DFT results

Zr2Br3Cl3 (space group P-62m) by r²SCAN+rVV10 => electron density of states mass 4.6 m_e, effective density of conduction states at 300 K 2.5e+20 per cm³, distance to the next conduction band 0.10 eV, hole mass 0.26 m_e, hole density of states mass 4.2 m_e, effective density of valence states at 300 K 2.2e+20 per cm³
MgNi6P4 (space group P-6m2, No. 187) by DFT-r2SCAN => volume 11.8 Å³/atom
GeCl4 (tetrachlorogermane) (space group P2_1/c, No. 14) by r²SCAN+SOC => valence spin splitting 0.00 meV, valence spin splitting coefficient α 0.00 eV Å, conduction spin splitting 0.00 meV, conduction spin splitting coefficient α 0.00 eV Å
RuPtCuSi (space group F-43m, No. 216) by DFT-r2SCAN => electrons per atom (filled shells, Ru 4d) 7.6, band centre from the Fermi level (filled shells, Ru 4d) -2.60 eV, electrons per atom (filled shells, Pt 5d) 9.0, band centre from the Fermi level (filled shells, Pt 5d) -4.45 eV, electrons per atom (filled shells, Cu 3d) 9.7, band centre from the Fermi level (filled shells, Cu 3d) -2.80 eV
ZrGa3 (space group I4/mmm, No. 139) by DFT-r2SCAN => resistivity times mean free path along worst axis 16.4 ×10⁻¹⁶ Ω m²
C16H14F3NO3 (space group P-1, No. 2) by r²SCAN+rVV10 => calculated least direct gap 3.62 eV
LaHfRh2 (space group P4/mmm) by DFT-r2SCAN => permittivity at 633 nm (ε1) -4.2, permittivity at 633 nm (ε2) 18
Ba2Rh2Zn3 (space group C2/m, No. 12) by DFT-r2SCAN => mean Bader basin volume (Ba) 27.7 Å³, mean Bader basin volume (Rh) 23.7 Å³, mean Bader basin volume (Zn) 18.6 Å³
Zr3Bi (space group P2_1/m, No. 11) by DFT-r2SCAN => field gradient Vzz (Bi) -17.1 ×10²¹ V/m², field gradient's asymmetry (Bi) 0.91, quadrupole coupling size (Bi) 174 MHz, highest NQR line (Bi) 27.0 MHz
Gd(SeO3)F (space group P-1, No. 2) by DFT-r2SCAN => electrons per atom (filled shells, O 2p) 4.9, band centre from the valence band top (filled shells, O 2p) -2.49 eV, electrons per atom (filled shells, F 2p) 5.6, band centre from the valence band top (filled shells, F 2p) -3.41 eV
Mg6PdZn (space group I4/mmm, No. 139) by DFT-r2SCAN => absorption of a small sphere in water (400 to 700 nm) 8.5 μm²/μm³, absorption of a small sphere in water (700 to 1350 nm) 2.5 μm²/μm³
ZrTiCSb (space group P-6m2, No. 187) by DFT-r2SCAN => absorption of a small sphere in water (400 to 700 nm) 17 μm²/μm³, absorption of a small sphere in water (700 to 1350 nm) 5.5 μm²/μm³
ScCoAl (space group Pnma, No. 62) by DFT-r2SCAN => states at the Fermi level 0.48 per eV per atom
RhCuZnGa (space group Pmmm, No. 47) by DFT-r2SCAN => bulk modulus 168 GPa
Li2CaGdF8 (space group I-4, No. 82) by DFT-HSE06 => calculated band gap 0.00 eV
TiMnAs (space group Pnma, No. 62) by DFT-r2SCAN => bulk modulus 114 GPa
Ti5Ga4 (space group P6_3/mcm, No. 193) by DFT-r2SCAN => log moment slope with log volume 3.62, hydrostatic bulk modulus 118 GPa
Sc5Zr3N8 (space group R-3m, No. 166) by DFT-r2SCAN => width of hyperbolic range 0.00 eV, mean interband ε2 from 800 to 2500 nm 1.2
Cs2WOF5 (space group I4mm) by r²SCAN+U => electrons per atom (filled shells, Cs 5p) 6.0, band centre from the valence band top (filled shells, Cs 5p) -7.50 eV, electrons per atom (filled shells, W 5d) 3.1, band centre from the valence band top (filled shells, W 5d) -4.85 eV, electrons per atom (filled shells, O 2p) 4.7, band centre from the valence band top (filled shells, O 2p) -3.49 eV
Sc2CoP (space group P2_1/m, No. 11) by DFT-r2SCAN => mean Bader basin volume (Sc) 11.2 Å³, mean Bader basin volume (Co) 20.0 Å³, mean Bader basin volume (P) 23.3 Å³
Sc6Sn2Si (space group P-62m, No. 189) by DFT-r2SCAN => interband ε2 (0.5 eV) 32, interband ε2 (0.75 eV) 22, interband ε2 (1 eV) 17, interband ε2 (1.25 eV) 15, interband ε2 (1.5 eV) 18, interband ε2 (2 eV) 18
Y5Ru3 (space group I4/mcm, No. 140) by DFT-r2SCAN => volume 23.6 Å³/atom
Ta2VRu3 (space group Pmma, No. 51) by DFT-r2SCAN => site moments (V) 0.13 μB
InAl4S7 (space group Pmn2_1, No. 31) by DFT-r2SCAN => electron density of states mass 12 m_e, effective density of conduction states at 300 K 1e+21 per cm³, distance to the next conduction band of its spin 0.00 eV, hole mass 12 m_e, hole density of states mass 11 m_e, effective density of valence states at 300 K 8.7e+20 per cm³